DFT results

formula; system; functional; remark; result
a-AlN; one Ne atom, bottleneck in one glass cell, ring composition 4 Al + 4 N, center-to-nearest-atom distance 1.24 Å in the unperturbed host, shortest contact r(Ne···Al) = 1.94 Å; r²SCAN on r²SCAN+rVV10 geometries; "not checked against measurements; a learned potential made the glass; bonds of the glass change"; "permeation activation energy EP (maximum along the most favorable pathway through the glass, measured from the free gas) 4.19 eV; energy barrier for diffusion along the easiest path through the glass (highest point minus lowest-energy site) 3.66 eV"
a-SiO2; one CO molecule, bottleneck of the migration path in one cell (ring of 7 Si, 7 O), centred 2.22 Å from the nearest unperturbed host atom, with a shortest contact of 2.55 Å between O and O; r²SCAN+rVV10; "not checked against measurements; a learned potential made the glass"; "permeation activation energy EP (maximum along the most favorable pathway through the glass, measured from the free gas) 0.64 eV; energy barrier for diffusion along the easiest path through the glass (highest point minus lowest-energy site) 0.92 eV; ΔZPE (permeation barrier) 0.05 eV"
amorphous Si3N4; one H2 molecule, at one cell's bottleneck, in a ring of 4 Si and 4 N atoms, centred 1.8 Å from the nearest atom of the undisturbed glass, closest contact H to Si 1.87 Å; r²SCAN on r²SCAN+rVV10 geometries; "not checked against measurements; a learned potential made the glass; for the intact gas, which may also react with the glass"; "permeation activation energy EP (maximum along the most favorable pathway through the glass, measured from the free gas) 3.27 eV; energy barrier for diffusion along the easiest path through the glass (highest point minus lowest-energy site) 2.97 eV"
a-SiO2 with OH:Si = 1:6 (Si36O75H6 cell); one triplet O2 molecule, at the bottleneck of one simulation cell, in a ring of 7 Si and 7 O, centered 2.12 Å from the nearest atom of the unperturbed glass, shortest contact O–H 2.20 Å; PBE0-D3(BJ) on r²SCAN+rVV10 geometries; "not checked against measurements; the glass is a bond-switching model; the search can miss sites where the gas takes an electron or reacts"; "permeation activation energy EP (maximum along the most favorable pathway through the glass, measured from the free gas) 1.26 eV; energy barrier for diffusion along the easiest path through the glass (highest point minus lowest-energy site) 1.40 eV"
OSG network (SiCOH) of composition Si32C16O48H32 whose bridging units are 25% CH2; one Xe atom, at the bottleneck window of one cell, a ring made up of 12 Si, 3 C and 9 O, centered 1.57 Å from the nearest atom of the guest-free glass, shortest contact r(Xe···H) = 2.62 Å; r²SCAN on r²SCAN+rVV10 geometries; "not checked against measurements; the glass is a bond-switching model"; "permeation activation energy EP (maximum along the most favorable pathway through the glass, measured from the free gas) 1.21 eV; energy barrier for diffusion along the easiest path through the glass (highest point minus lowest-energy site) 1.33 eV"
amorphous Si4O5N2; one CO molecule, at one cell's bottleneck, in a ring of 8 Si, 3 N and 5 O atoms, centred 1.92 Å from the nearest atom of the undisturbed glass, closest contact C to O 2.34 Å; rev-vdW-DF2 on r²SCAN+rVV10 geometries; "not checked against measurements; a learned potential made the glass; for the intact gas, which may also react with the glass"; "permeation activation energy EP (maximum along the most favorable pathway through the glass, measured from the free gas) 1.06 eV; energy barrier for diffusion along the easiest path through the glass (highest point minus lowest-energy site) 1.12 eV"
amorphous hydrogenated carbon (a-C:H) containing 36 at.% hydrogen (C96H54 model); one Kr atom; PBE0-D3(BJ) on r²SCAN+rVV10 geometries; "not checked against measurements; the glass is a bond-switching model"; "median permeation barrier over 5 cells (highest point on the lowest-barrier path through the glass, relative to the free gas) 2.69 eV; activation energy for diffusion, from the most stable site to the top of the easiest path through the glass (median of 5 cells) 2.69 eV"
amorphous fluorinated silicon oxide (SiOF) with 7 at.% fluorine (simulation cell Si36F8O68); one Xe atom, diffusion bottleneck in one simulation cell, ring of 11 Si + 11 O, center 1.55 Å from the nearest unperturbed host atom, closest contact d(Xe–F) = 2.80 Å; r²SCAN+rVV10; "not checked against measurements; the glass is a bond-switching model"; "permeation activation energy EP (maximum along the most favorable pathway through the glass, measured from the free gas) 2.12 eV; energy barrier for diffusion along the easiest path through the glass (highest point minus lowest-energy site) 2.39 eV; ΔZPE (permeation barrier) 0.01 eV"
organosilicate glass (SiCOH) with CH3/Si = 2/3 (Si27C18O45H54 model); one H2 molecule, bottleneck of one cell, d(center–nearest atom) = 1.58 Å in the unperturbed host, guest–host d_min = 2.11 Å for H···H; r²SCAN+rVV10; "not checked against measurements; the glass is a bond-switching model"; "permeation activation energy EP (maximum along the most favorable pathway through the glass, measured from the free gas) 0.06 eV; energy barrier for diffusion along the easiest path through the glass (highest point minus lowest-energy site) 0.17 eV; ΔZPE (permeation barrier) 0.07 eV"
amorphous BN with sp² bonding; one N2 molecule; rev-vdW-DF2 on r²SCAN+rVV10 geometries; "not checked against measurements; the glass is a bond-switching model; for the intact gas, which may also react with the glass; may be too low, as a cell with no path isn't counted"; "median permeation barrier over 3 cells (highest point on the lowest-barrier path through the glass, relative to the free gas) 1.65 eV; activation energy for diffusion, from the most stable site to the top of the easiest path through the glass (median of 3 cells) 1.55 eV"
amorphous silicon oxycarbide with 9% C and no H (modelled as Si42C10O64); one Ne atom, at one cell's bottleneck, in a ring of 6 Si, 1 C and 5 O atoms, centred 1.73 Å from the nearest atom of the undisturbed glass, closest contact Ne to O 2.27 Å; r²SCAN on r²SCAN+rVV10 geometries; "not checked against measurements; the glass is a bond-switching model"; "permeation activation energy EP (maximum along the most favorable pathway through the glass, measured from the free gas) 1.23 eV; energy barrier for diffusion along the easiest path through the glass (highest point minus lowest-energy site) 1.29 eV"
a-Al2O3; one N2 molecule, bottleneck in one glass cell, ring composition 5 Al + 5 O, center-to-nearest-atom distance 1.66 Å in the unperturbed host, shortest contact r(N···Al) = 2.02 Å; r²SCAN on r²SCAN+rVV10 geometries; "not checked against measurements; a learned potential made the glass; bonds of the glass change; for the intact gas, which may also react with the glass; the gas is partly an ion, which semilocal DFT favours; a lower path may be missing"; "permeation activation energy EP (maximum along the most favorable pathway through the glass, measured from the free gas) 5.38 eV; energy barrier for diffusion along the easiest path through the glass (highest point minus lowest-energy site) 4.31 eV"
amorphous hydrogenated silicon carbide (a-SiC:H) containing 42 at.% hydrogen (Si40C44H60 model); one N2 molecule, diffusion bottleneck in one simulation cell, ring of 9 Si + 9 C, center 1.45 Å from the nearest unperturbed host atom, closest contact d(N–H) = 1.95 Å; rev-vdW-DF2 on r²SCAN+rVV10 geometries; "not checked against measurements; the glass is a bond-switching model"; "permeation activation energy EP (maximum along the most favorable pathway through the glass, measured from the free gas) 2.09 eV; energy barrier for diffusion along the easiest path through the glass (highest point minus lowest-energy site) 2.00 eV"
organosilicate glass (SiCOH) with one methyl group to three Si (modelled as Si30C10O55H30); one H2 molecule; r²SCAN on r²SCAN+rVV10 geometries; "not checked against measurements; the glass is a bond-switching model; in some cells the gas only turns or shifts at the saddle, or the top is approximate, as no saddle converged"; "median permeation barrier over 5 cells (highest point on the lowest-barrier path through the glass, relative to the free gas) 0.24 eV; activation energy for diffusion, from the most stable site to the top of the easiest path through the glass (median of 5 cells) 0.27 eV"
a-HfSiO4; one H2 molecule; r²SCAN+rVV10; "not checked against measurements; a learned potential made the glass; in some cells the top is approximate, as no saddle converged"; "median permeation barrier over 5 cells (highest point on the lowest-barrier path through the glass, relative to the free gas) 0.55 eV; ZPE-corrected permeation barrier (highest point on the lowest-barrier path through the glass, relative to the free gas, median of 5 cells) 0.69 eV; activation energy for diffusion, from the most stable site to the top of the easiest path through the glass (median of 5 cells) 0.71 eV; migration energy Em including zero-point energy (highest point of the easiest path across the glass, relative to the most stable site, 5-cell median) 0.76 eV"
Si28B24N54C8H10 model of amorphous SiBCN with 8 at.% hydrogen; one Ne atom, at the bottleneck of one simulation cell, in a ring of 3 Si, 4 B, 1 C and 6 N atoms, centered 1.41 Å from the nearest atom of the unperturbed glass, shortest contact Ne–H 1.88 Å; rev-vdW-DF2 on r²SCAN+rVV10 geometries; "not checked against measurements; the glass is a bond-switching model"; "permeation activation energy EP (maximum along the most favorable pathway through the glass, measured from the free gas) 0.97 eV; energy barrier for diffusion along the easiest path through the glass (highest point minus lowest-energy site) 1.10 eV"
non-crystalline SiCN hydrogenated to 39 at.% H (cell formula Si36N22C28H54); one Ne atom, at the migration bottleneck of one glass model, centred 2.17 Å from the nearest atom before gas insertion, tightest contact 2.28 Å from guest Ne to host H; r²SCAN on r²SCAN+rVV10 geometries; "not checked against measurements; the glass is a bond-switching model"; "permeation activation energy EP (maximum along the most favorable pathway through the glass, measured from the free gas) 0.08 eV; energy barrier for diffusion along the easiest path through the glass (highest point minus lowest-energy site) 0.13 eV"
a-GeS2; one H2 molecule, at the bottleneck of one simulation cell, within a ring of 9 Ge and 9 S, centered 2.64 Å from the nearest atom of the unperturbed glass, shortest contact H···S 2.81 Å; rev-vdW-DF2 on r²SCAN+rVV10 geometries; "not checked against measurements; a learned potential made the glass; one of the path's saddles is unconfirmed, so the barrier may be too low"; "permeation activation energy EP (maximum along the most favorable pathway through the glass, measured from the free gas) 0.12 eV; energy barrier for diffusion along the easiest path through the glass (highest point minus lowest-energy site) 0.24 eV"
PSG with a 1:8 P:Si atomic ratio (modeled as Si32P4O74); one N2 molecule, at one supercell's bottleneck, ringed by 8 Si, 2 P and 10 O atoms and centred 2.22 Å from the nearest atom of the empty host, with a closest N–O contact of 2.73 Å; PBE0-D3(BJ) on r²SCAN+rVV10 geometries; "not checked against measurements; the glass is a bond-switching model"; "permeation activation energy EP (maximum along the most favorable pathway through the glass, measured from the free gas) 0.82 eV; energy barrier for diffusion along the easiest path through the glass (highest point minus lowest-energy site) 1.01 eV"
borophosphosilicate glass with three B and two P to 14 Si (modelled as Si28B6P4O75); one Ar atom, at one cell's bottleneck, in a ring of 5 Si, 3 B, 2 P and 10 O atoms, centred 1.95 Å from the nearest atom of the undisturbed glass, closest contact Ar to B 2.56 Å; rev-vdW-DF2 on r²SCAN+rVV10 geometries; "not checked against measurements; the glass is a bond-switching model"; "permeation activation energy EP (maximum along the most favorable pathway through the glass, measured from the free gas) 1.35 eV; energy barrier for diffusion along the easiest path through the glass (highest point minus lowest-energy site) 1.52 eV"
organosilicate glass (SiCOH) with one methyl group to each Si (modelled as Si22C22O33H66); one Ar atom, at one cell's bottleneck, centred 1.87 Å from the nearest atom of the undisturbed glass, closest contact Ar to H 2.63 Å; r²SCAN on r²SCAN+rVV10 geometries; "not checked against measurements; the glass is a bond-switching model"; "permeation activation energy EP (maximum along the most favorable pathway through the glass, measured from the free gas) 0.31 eV; energy barrier for diffusion along the easiest path through the glass (highest point minus lowest-energy site) 0.33 eV"
non-crystalline SiCN hydrogenated to 21 at.% H (cell formula Si46N32C26H28); one N2 molecule, one simulation cell's bottleneck, Si8C4N4 ring, centered 1.53 Å from the closest atom of the pristine glass, closest contact N···H = 1.92 Å; r²SCAN+rVV10; "not checked against measurements; the glass is a bond-switching model; for the intact gas, which may also react with the glass"; "permeation activation energy EP (maximum along the most favorable pathway through the glass, measured from the free gas) 1.64 eV; energy barrier for diffusion along the easiest path through the glass (highest point minus lowest-energy site) 1.93 eV; ΔZPE (permeation barrier) 0.06 eV"
a-Ta2O5; one N2 molecule; PBE0-D3(BJ) on r²SCAN+rVV10 geometries; "not checked against measurements; a learned potential made the glass; in some cells a lower path may be missing, or what the saddle joins is unconfirmed, or the top is approximate, as no saddle converged"; "median permeation barrier over 5 cells (highest point on the lowest-barrier path through the glass, relative to the free gas) 2.90 eV; activation energy for diffusion, from the most stable site to the top of the easiest path through the glass (median of 5 cells) 2.56 eV"
a-ZrO2; one H2 molecule, at the migration bottleneck of one glass model, centred 1.32 Å from the nearest atom before gas insertion, tightest contact 1.65 Å from guest H to host O; r²SCAN on r²SCAN+rVV10 geometries; "not checked against measurements; a learned potential made the glass; bonds of the glass change; for the intact gas, which may also react with the glass; the gas reacts beyond the saddle; a lower path may be missing"; "permeation activation energy EP (maximum along the most favorable pathway through the glass, measured from the free gas) 2.40 eV; energy barrier for diffusion along the easiest path through the glass (highest point minus lowest-energy site) 2.18 eV"
amorphous hydrogenated silicon nitride (SiN:H) with 20 atomic percent hydrogen (simulation cell Si44N62H26); one H2 molecule, at the bottleneck of one simulation cell, in a ring of 6 Si and 6 N, centered 1.23 Å from the nearest atom of the unperturbed glass, shortest contact H–H 1.65 Å; r²SCAN+rVV10; "not checked against measurements; the glass is a bond-switching model"; "permeation activation energy EP (maximum along the most favorable pathway through the glass, measured from the free gas) 1.55 eV; energy barrier for diffusion along the easiest path through the glass (highest point minus lowest-energy site) 1.71 eV; ΔZPE (permeation barrier) 0.17 eV"
amorphous TiO2; one H2 molecule, at one cell's bottleneck, in a ring of 5 Ti and 5 O atoms, centred 1.11 Å from the nearest atom of the undisturbed glass, closest contact H to O 1.98 Å; rev-vdW-DF2 on r²SCAN+rVV10 geometries; "not checked against measurements; a learned potential made the glass; for the intact gas, which may also react with the glass"; "permeation activation energy EP (maximum along the most favorable pathway through the glass, measured from the free gas) 1.49 eV; energy barrier for diffusion along the easiest path through the glass (highest point minus lowest-energy site) 1.25 eV"
amorphous SiOCN with 11% H (modelled as Si40O40N18C10H14); one CH4 molecule, at one cell's bottleneck, in a ring of 8 Si, 1 C, 2 N and 5 O atoms, centred 2.04 Å from the nearest atom of the undisturbed glass, closest contact H to H 1.89 Å; r²SCAN on r²SCAN+rVV10 geometries; "not checked against measurements; the glass is a bond-switching model"; "permeation activation energy EP (maximum along the most favorable pathway through the glass, measured from the free gas) 0.82 eV; energy barrier for diffusion along the easiest path through the glass (highest point minus lowest-energy site) 0.88 eV"